Calculated properties

transition-state theory on optB88-vdW//r²SCAN+rVV10 run on amorphous SiO2 surface bearing 4.1 OH groups per nm², reaction [C4H7O2]* + Hf(NMe2)4 → NMe2* + [C4H7O2]Hf(NMe2)3 (Hf(NMe2)4 = tetrakis(dimethylamido)hafnium) at a full inhibitor layer of butanoic acid (bound by nPrCOOH + OH* → C4H7O2* + H2O; 3.4 per nm²), 1.45 nm² supercell, gas pressure 10 Pa (remark: not checked against measurements; an unconfirmed saddle; one patch of a glass that a learned potential made; the slab has a lower form; with estimated vibrations) finished: log10 of the rate constant from the adsorbed state in s⁻¹ at 250 °C = -4.3
transition-state theory on rev-vdW-DF2//r²SCAN+rVV10 run on a-Si3N4 with 4.3 NH2/nm² and 4.3 NH/nm², reaction [C2H3O2]* + Hf(OiPr)4 → OiPr* + [C2H3O2]Hf(OiPr)3 (Hf(OiPr)4 = tetraisopropoxohafnium) at a full inhibitor layer of acetic acid (bound by AcOH + NH2* → C2H3O2* + NH3; 4.3 per nm²), less one molecule per cell,, 1.16 nm² supercell, gas pressure 10 Pa (remark: not checked against measurements; crowded by its periodic images; from a constrained structure, not a true saddle; its edge-sharing tetrahedra may be unusually reactive; one patch of a glass that a learned potential made; the slab has a lower form; with estimated vibrations) finished: log10 of the rate constant from the adsorbed state in s⁻¹ at 250 °C = -6.4
transition-state theory on rev-vdW-DF2//r²SCAN+rVV10 run on bare Ru(0001) surface, reaction [C2H3O2]* + HfCp(OMe)3 → OMe* + [C2H3O2]Hf(C5H5)(OMe)2* (HfCp(OMe)3 = (cyclopentadienyl)trimethoxohafnium) at a full inhibitor layer of acetic acid (bound by AcOH → C2H3O2* + ½ H2; 7.6 per nm²), 1.57 nm² supercell, gas pressure 10 Pa (remark: not checked against measurements; from a constrained structure, not a true saddle; its electronic state is in doubt; with estimated vibrations) finished: log10 of the rate constant from the adsorbed state in s⁻¹ at 250 °C = -42.1